Calculated properties

Q: What does r2SCAN+rVV10 give for a freestanding Hf0.5Zr0.5O2 membrane with (001) faces and 8 cation layers, derived from the tetragonal P42/nmc polymorph (indexed on a 3.6 × 3.6 × 5.2 Å cell, Hf and Zr in alternate planes, with 2 × (O replaced by 2 F) on each face per 26 Å² cell) (remark: not checked against measurements; it may have no barrier to the lower form; only metastable)?
A: The mean bond length of F bound to 2 cations (at the face with the higher vacuum level) is 2.10 Å, the mean Bader charge of F bound to 2 cations (at the face with the higher vacuum level) is -0.74 e, the mean bond length of O bound to 2 cations (at the face with the higher vacuum level) is 1.93 Å and the mean Bader charge of O bound to 2 cations (at the face with the higher vacuum level) is -1.15 e.